CoNi2Cu [C2/m] (+2% biaxial strain in the (001) plane, other dimensions held) was studied in DFT (PBEsol), where its DOS within ~0.2 eV of E_F equals 1.119 states/eV per atom, its average Fermi velocity equals 2.524 10⁵ m/s, its spin polarization ratio near the Fermi energy equals -68.41 %, its max. atomic spin moment m_s equals 1.694 μB, its strain energy E_s equals 12.38 meV per atom and its average in-plane stress (tensile positive) equals 8.914 GPa.